First-principles data

compound, system, functional, remark, result
"antipolar orthorhombic ZrO2 (Pbca) with 6.25 cat.% Gd, 6.25 cat.% Sc and charge-compensating oxygen vacancies (3.12% of O sites)", "stress-free, one quasi-random Zr28Gd2Sc2O62 cell", r2SCAN+rVV10, -, average AIM (Bader) charge of Gd 2.21 e; average AIM (Bader) charge of Zr 2.68 e; average AIM (Bader) charge of Sc 2.12 e; average AIM (Bader) charge of O -1.35 e
"tetragonal (P42/nmc) ZrO2 with Gd on 12.5% of the cation sites, Si on 6.25% of the cation sites and compensating vacancies on 3.12% of the O sites", "stress-free, one quasi-random Zr26Gd4Si2O62 cell", r2SCAN+rVV10, "the tetragonal cell is distorted, and is tetragonal only on average", average AIM (Bader) charge of Gd 2.22 e; average AIM (Bader) charge of Zr 2.69 e; average AIM (Bader) charge of Si 3.31 e; average AIM (Bader) charge of O -1.38 e
"gadolinium-doped HfO2, monoclinic P21/c polymorph, 6.25% cation-site substitution, 1.56% of O sites vacant as compensation", "clamped to the polar phase's (001) plane at 0% biaxial strain, in its own lowest orientation, one quasi-random Hf30Gd2O63 cell", r2SCAN+rVV10, -, average AIM (Bader) charge of Gd 2.20 e; average AIM (Bader) charge of Hf 2.72 e; average AIM (Bader) charge of O -1.36 e
"gadolinium–titanium co-doped tetragonal HfO2 (P42/nmc), on 6.25% and 3.12% of cation sites respectively, with 1.56% of O sites vacant as compensation", "stress-free, one quasi-random Hf29Gd2TiO63 cell", r2SCAN+rVV10, -, average AIM (Bader) charge of Gd 2.22 e; average AIM (Bader) charge of Hf 2.74 e; average AIM (Bader) charge of Ti 2.32 e; average AIM (Bader) charge of O -1.37 e